Simulation summary

formula  space group  system  functional  result
HfNF  P21/c  -  DFT (r2SCAN)  rms atomic displacement of hafnium per Cartesian direction at 0 K 0.027 Å; rms atomic displacement of nitrogen per Cartesian direction at 0 K 0.049 Å; rms atomic displacement of fluorine per Cartesian direction at 0 K 0.064 Å
PdTe2  P-3m1  at 300 K  r²SCAN+rVV10  third- to second-order force ratio F3/F2 in percent at classical thermal displacements 22; 100 × τ_4ph⁻¹/τ_total⁻¹ for heat-carrying modes 12; off-diagonal contribution to lattice thermal conductivity in percent 1
bixbyite yttrium(III) oxide  -  positive charge carriers (holes)  HSE06+SOC  absolute Seebeck coefficient S(T = 900 K) at doping level N = 1e+18 cm⁻³ 836 μV K⁻¹; absolute Seebeck coefficient S(T = 900 K) at doping level N = 1e+19 cm⁻³ 638 μV K⁻¹; absolute Seebeck coefficient S(T = 900 K) at doping level N = 1e+20 cm⁻³ 439 μV K⁻¹; absolute Seebeck coefficient S(T = 900 K) at doping level N = 1e+21 cm⁻³ 241 μV K⁻¹
Ba2Ge5N8  No. 31  mobile electrons  r²SCAN+SOC  absolute Seebeck coefficient S(T = 600 K) at doping level N = 1e+18 cm⁻³ -426 μV K⁻¹; absolute Seebeck coefficient S(T = 600 K) at doping level N = 1e+19 cm⁻³ -234 μV K⁻¹; absolute Seebeck coefficient S(T = 600 K) at doping level N = 1e+20 cm⁻³ -83 μV K⁻¹
CuAgSr2O4  No. 123  mobile electrons  HSE06+SOC  absolute Seebeck coefficient S(T = 600 K) at doping level N = 1e+18 cm⁻³ 29 μV K⁻¹; absolute Seebeck coefficient S(T = 600 K) at doping level N = 1e+19 cm⁻³ 29 μV K⁻¹; absolute Seebeck coefficient S(T = 600 K) at doping level N = 1e+20 cm⁻³ 29 μV K⁻¹; absolute Seebeck coefficient S(T = 600 K) at doping level N = 1e+21 cm⁻³ 14 μV K⁻¹
zinc silicate-III  -  mobile electrons  r²SCAN+SOC  absolute Seebeck coefficient S(T = 300 K) at doping level N = 1e+18 cm⁻³ -368 μV K⁻¹; absolute Seebeck coefficient S(T = 300 K) at doping level N = 1e+19 cm⁻³ -181 μV K⁻¹; absolute Seebeck coefficient S(T = 300 K) at doping level N = 1e+20 cm⁻³ -53 μV K⁻¹
La3Si2O7Cl3  No. 4  -  DFT (r2SCAN)  largest longitudinal piezoelectric stress constant 0.66 C/m2; effective d33 along the optimum direction 4.8 pC/N; highest shear-mode piezoelectric charge coefficient 8.3 pC/N; magnitude of the piezoelectric charge constant under hydrostatic pressure 5.5 pC/N; maximum g33 over all directions 37.4 mV m/N; square of the maximum thickness-mode electromechanical coupling factor 2.4 %
In6PtSr  No. 123  -  DFT (r2SCAN)  a-axis resistivity at 300 K 15 micro-ohm cm; electrical resistivity along the c axis at 300 K 27 micro-ohm cm
WMo3S8  P-6m2  at 300 K  r²SCAN+rVV10  median mean free path of heat carriers 220 nm; median heat-carrier speed 3.4 km/s; median relaxation time τ of the heat carriers 49 ps
Pd4Se  No. 114  Pd 3d XPS peak, reference: palladium, in space group 225  DFT (r2SCAN)  core-electron binding energy (CEBE) measured from the Fermi level 335.56 eV; core-level binding energy shift 0.48 eV; core-level shift excluding final-state screening -0.05 eV; BE shift due to core-hole screening 0.53 eV
MgRu2O6  P42/mnm  -  DFT (r2SCAN)  vib. free energy (50 K) 74 meV per atom; vib. free energy (100 K) 74 meV per atom; vib. free energy (200 K) 68 meV per atom; vib. free energy (298 K) 55 meV per atom; vib. free energy (600 K) -18 meV per atom; vib. free energy (1000 K) -169 meV per atom
BaAgAuGeS4  C2  -  r²SCAN+rVV10  enthalpy of formation -0.89 eV/atom